Calculated properties

At the rev-vdW-DF2 level, Hf2AuC in R3m shows a mean density of states in a window of roughly ±0.2 eV centred on EF of 0.898 states/eV per atom and an average Fermi velocity of 2.890 10⁵ m/s.